Calculations on a 2D sheet of monoclinic ordered Bi$_2$S$_{1.5}$Se$_{1.5}$ (space group #6) (layer number N = 1) with rVV10 yield a cleaving energy of 0.59 J m⁻².
Calculations on substitutional phosphorus ($\mathrm{P_{C}}$) in a sheet of C (3.12% P-doped) with PBE0 yield a valence band maximum below the vacuum level of 5.11 eV.
Calculations on the (11-20) surface of SiGe3 (space group R3m) (6.0 Å film, hydrogen-capped) with HSE06@PBE yield a calculated bandgap energy of 1.98 eV.
Calculations on a neutral Sr interstitial in BaSrTi2O6 (space group R3m) (30-atom cell, from the pure elements) with PBE yield a defect formation energy of 4.29 eV.